Simulation summary

We ran harmonic transition-state theory on optB88-vdW//rev-vdW-DF2 on the dissociation of adsorbed CF₃CO into adsorbed CCF₃ and O on Rh(100) (remark: the same calculation in rev-vdW-DF2 missed its lab check on barriers) and found that its log10 k_fwd (s⁻¹) at 200 °C is 2.6, its log10 k_fwd (s⁻¹) at 300 °C is 4.5, its log10 k_fwd (s⁻¹) at 400 °C is 5.8 and its 300 °C reverse rate constant per site at unit coverages, log10(k/s⁻¹) is 1.8.
When the decomposition of CH₃CHCHC* into CH₂CHCHC* and H* over Ni/Si-terminated NiSi(010) (lattice constants ordered b < a < c) is calculated with harmonic transition-state theory on RPBE//rev-vdW-DF2, the log10 k_fwd (s⁻¹) at 200 °C is 2.8, the log10 k_fwd (s⁻¹) at 300 °C is 4.6, the log10 k_fwd (s⁻¹) at 400 °C is 5.9 and the 300 °C reverse rate constant per site at unit coverages, log10(k/s⁻¹) is 5.4.